Simulation summary

rSCAN predicts that the (100) surface plane of orthorhombic Sb2OS2 (antimony oxysulfide) in Cmc2_1 (7.7 Å film) (remark: doubtful: the cells may differ in a second way, such as a distortion that only some of them made, so their differences needn't come from the stated change) has a calculated band gap of 1.5 eV.